Simulation summary

Compound  Method  Remark  Harmonic heat capacity (500 K) [J/(g K)]  Harmonic heat capacity (600 K) [J/(g K)]
a-Si0.94B0.06O0.25N1.15  r2SCAN+rVV10  a learned potential made the glass  0.969  1.04